First-principles data

[HSE06] Ga₃AlPN₂As (#6) (remark: doubtful: it includes the strain energy of another functional's geometry): mixing energy relative to Ga₃AlP₃As and Ga₃AlN₃As in the Pm structure = 20.72 meV/atom